Calculated properties

Q: What does ωB97X-D3(BJ) give for the reactant complex (RC) for the ligand-exchange reaction TiH2Cl2 + AlH3 → TiH3Cl + AlH2Cl in the gas phase (2S+1 = 1)?
A: The Al-Cl distance (bond that the reaction forms) is 4.14 Å and the Al-Cl Mayer bond order (bond that the reaction forms) is 0.00.